RhMgSm₄ (#216) by r²SCAN → wavelength of the reflectance dip 660 nm, dip reflectivity R_dip 55 %
HfZrBi4 (P2/m) by r2SCAN+rVV10 → wavelength of the reflectance dip 460 nm, dip reflectivity R_dip 54 %
Zn₇NiY₂ (#115) by r²SCAN → wavelength of the reflectance dip 400 nm, dip reflectivity R_dip 37 %
Ag₂RuSc₈ (#12) by r²SCAN → wavelength of the reflectance dip 400 nm, dip reflectivity R_dip 44 %
Ni₃S₄ (trinickel tetrasulfide) (#227) by r²SCAN → wavelength of the reflectance dip 490 nm, dip reflectivity R_dip 42 %
SnZrTe (#139) by r²SCAN → wavelength of the reflectance dip 480 nm, dip reflectivity R_dip 46 %
ordered CaZn₂In₀.₅Ga₁.₅ (#115) by r²SCAN → wavelength of the reflectance dip 730 nm, dip reflectivity R_dip 48 %
Co₅Mn (#123) by r²SCAN → wavelength of the reflectance dip 520 nm, dip reflectivity R_dip 53 %
IrSr₂P (#11) by r2SCAN+rVV10 → wavelength of the reflectance dip 510 nm, dip reflectivity R_dip 32 %
InY₂As (#63) by r2SCAN+rVV10 → wavelength of the reflectance dip 560 nm, dip reflectivity R_dip 36 %
SnAgPd₂ (#225) by r²SCAN → wavelength of the reflectance dip 430 nm, dip reflectivity R_dip 27 %
Sb₂Se (#12) by r2SCAN+rVV10 → wavelength of the reflectance dip 670 nm, dip reflectivity R_dip 67 %